Simulation summary

formula  space group  case  functional  calculated lowest direct bandgap [eV]
Al2NP  Pmc21  -  HLE17  1.393
In3Al2PSb4  Cm  (010) slab, 8.8-Å-thick slab  HSE06  1.556
monoclinic aluminum orthoniobate  -  (110) slab, 10.7-Å-thick slab  rVV10  3.594
HgTeSe2  C2/m  -  evGW0@r2SCAN  1.245